Calculated properties

Co3Al (Fm-3m) by r2SCAN+rVV10 -> density of states within about 0.4 eV of the Fermi level 0.777 states/eV per atom, spin polarisation near the Fermi level -59.37 %, largest spin moment on one atom 2.071 μB